{"formula": "ZrMgNa2SeS3", "sg": "C2/m", "case": "C2/m order with 44% unlike pairs", "xc": "HSE", "ρ_calc [g/cm^3]": 3.352, "average nearest-neighbor distance ⟨d_NN⟩ [Å]": 2.653, "a [Å]": 13.12, "unit cell dimension b [Å]": 7.626, "c-axis length [Å]": 7.978, "conventional-cell β [deg]": 123.3}
{"formula": "HgGe2O5", "sg": "P-1", "xc": "r²SCAN", "ρ_calc [g/cm^3]": 7.497, "average nearest-neighbor distance ⟨d_NN⟩ [Å]": 1.845, "a [Å]": 5.466, "unit cell dimension b [Å]": 5.556, "c-axis length [Å]": 7.076, "mean bond length between the Hg site and its 8 nearest neighbours [Å]": 2.538}
{"formula": "Ni3PdZr3P4", "sg": "Pm", "xc": "r²SCAN", "ρ_calc [g/cm^3]": 6.741, "average nearest-neighbor distance ⟨d_NN⟩ [Å]": 2.398, "a [Å]": 6.375, "unit cell dimension b [Å]": 3.744, "c-axis length [Å]": 7.025, "conventional-cell β [deg]": 92.32}
{"formula": "WMg3N4", "sg": "C2/m", "xc": "HSE", "ρ_calc [g/cm^3]": 5.385, "average nearest-neighbor distance ⟨d_NN⟩ [Å]": 1.955, "a [Å]": 8.915, "unit cell dimension b [Å]": 7.122, "c-axis length [Å]": 6.076, "conventional-cell β [deg]": 89.97}
{"formula": "Al4CuAg2Pt", "sg": "P3m1", "xc": "r²SCAN", "ρ_calc [g/cm^3]": 7.626, "average nearest-neighbor distance ⟨d_NN⟩ [Å]": 2.549, "a [Å]": 4.259, "c-axis length [Å]": 8.071, "mean bond length between the Pt site and its 11 nearest neighbours [Å]": 2.715}
{"formula": "Pt2Hf2VS10", "sg": "P-3m1", "xc": "r2SCAN+D3(BJ)", "ρ_calc [g/cm^3]": 6.227, "average nearest-neighbor distance ⟨d_NN⟩ [Å]": 2.443, "a [Å]": 3.533, "c-axis length [Å]": 27.60, "mean bond length between the Hf site and its 6 nearest neighbours [Å]": 2.515}
{"formula": "Ag5Hf", "sg": "P4/mmm", "xc": "r²SCAN", "ρ_calc [g/cm^3]": 11.07, "average nearest-neighbor distance ⟨d_NN⟩ [Å]": 2.902, "a [Å]": 2.978, "c-axis length [Å]": 12.15, "mean bond length between the Hf site and its 12 nearest neighbours [Å]": 2.984}
{"formula": "CH6F6N3Bi", "sg": "R-3m", "xc": "HSE06+D3", "ρ_calc [g/cm^3]": 3.517, "average nearest-neighbor distance ⟨d_NN⟩ [Å]": 1.433, "a [Å]": 8.706, "c-axis length [Å]": 16.53, "mean bond length between the Bi site and its 6 nearest neighbours [Å]": 1.997}